transition-state theory on r2SCAN+rVV10 predicts that HfCl4 adsorbed on a full inhibitor layer of butylphosphonic acid (bound by BuPO3H2 + OH* → PC4H10O3* + H2O; 3.4 per nm²), less one molecule per cell, on amorphous SiO₂ with 4.1×10¹⁴ OH/cm² (1.45 nm² supercell, gas pressure 10 Pa) (remark: not checked against measurements; one patch of a glass that a learned potential made; the slab has a lower form; with estimated vibrations) has a log10 of the equilibrium fractional coverage by the intact molecule at 250 °C, ignoring reactions of 0.0.